Computed values

| compound | symmetry | system | method | result | measured |
|---|---|---|---|---|---|
| AgMo | Cmmm | - | PBE | average volume per atom 16 A^3/atom | - |
| Ti2S3O | Amm2 | - | LDA | average volume per atom 16 A^3/atom | - |
| NiCoRu | P3m1 | - | PBEsol | electronic density of states near the Fermi level (within about 0.2 eV) 1.404 states/eV per atom; average electron speed at the Fermi level 2.920 10⁵ m/s; spin polarization P close to the Fermi level -19.05 %; largest atomic spin magnetic moment 1.654 Bohr magnetons | - |
| NiAs-type MoN | P63/mmc | +1% biaxial strain in the (0001) plane | LDA | calculated electronic band gap 0.0 eV | unstrained MoN (hexagonal, ordered, P63mc): band gap 0 eV (a metal, no gap) |